Calculations on orthorhombic CaPt2Sr2 [Immm, No. 71] with DFT-r2SCAN yield an absorption cross section per unit volume of a small sphere in water from 400 to 700 nm of 25 μm²/μm³ and an absorption cross section per unit volume of a small sphere in water from 700 to 1350 nm of 8.7 μm²/μm³. Calculations on PbLa2Br8 [C2/m] with r2SCAN+rVV10 yield an electron band mass of 4.70 m0. Calculations on cubic F6Fr2IrRb [Fm-3m, No. 225] with DFT-r2SCAN yield an average Fr Bader charge of 0.94 e, an average Rb Bader charge of 0.90 e, an average Ir Bader charge of 1.70 e and an average F Bader charge of -0.75 e. Calculations on hexagonal Cu3Ni2Y [P6/mmm, No. 191] with DFT-r2SCAN yield a DOS(EF) of 0.35 per eV per atom. With r2SCAN+rVV10, we obtain for the 119Sn Mössbauer spectrum of Cs2HgSn3Se8 [P212121] an average isomer shift relative to CaSnO3 or SnO2 of 1.60 mm/s. With DFT-r2SCAN, we obtain for trigonal HfN3Y2 [P-3m1, No. 164] a color coordinate L* of 40, a redness (a*) of 58, a CIELAB b* (+ yellow, − blue) of -7 and a colour coordinate C* (CIELAB) of 58. Calculations on monoclinic PtZr5 [Cm, No. 8] with DFT-r2SCAN yield a real part of the dielectric constant at a wavelength of 633 nm of -2.9 and an ε″(633 nm) of 23. With DFT-HSE06, we obtain for monoclinic ordered Ba3Sb1.5P0.5 [P2_1/c, No. 14] a calculated bandgap energy of 1.4 eV. With DFT-r2SCAN, we obtain for hexagonal InPdSc [P-62m, No. 189] an absolute value of eQV_zz/h at the indium nucleus of 164 MHz and a position of the highest-frequency peak in the indium NQR spectrum of 26.4 MHz. Calculations on orthorhombic BBaPd4 [Pnma, No. 62] with DFT-r2SCAN yield an absolute value of eQV_zz/h at the boron nucleus of 0.629 MHz and a position of the highest-frequency peak in the boron NQR spectrum of 0.328 MHz. Calculations on monoclinic CoCu2F9Rb3 [C2, No. 5] with r2SCAN+U yield a magnetic moment per atom of 0.0 μB/atom. Calculations on adamantane (C10H16) [P-42_1c, No. 114] with DFT-r2SCAN yield a non-SOC r2SCAN band gap of 5.56 eV.